Calculated properties

coincidence interface of Al3Sc(111) with Si-terminated 3C-SiC(111), 4:13 coincidence cell, rotation angle 13.9°, SiC strained by 4.1% and 4.1% by PBEsol (remark: not checked against measurements; an idealized interface; the partner is strained, as a thick film wouldn't be) → work of separation for cleavage within the Al₃Sc, with its interfacial layer left attached 2.42 J m⁻²